Computed values

According to r²SCAN, the (110) facet of Ni3Sr2 in #64 (d_slab = 4.5 Å) has a density of states N(E) averaged over approximately E_F ± 0.4 eV of 1.550 states/eV per atom.
At the GGA-PBEsol level, GeLa2OSnY2 in #63 shows a calculated energy band gap of 0.00 eV.
According to r2SCAN+rVV10, the (110) facet of CuNi2W in #123 (d_slab = 5.6 Å) has a density of states N(E) averaged over approximately E_F ± 0.2 eV of 0.612 states/eV per atom.
According to v2-sregTM, the (10-10) facet of Ir2La3PtSn3 in #189 (d_slab = 19.4 Å) has a workfunction of 2.81 eV.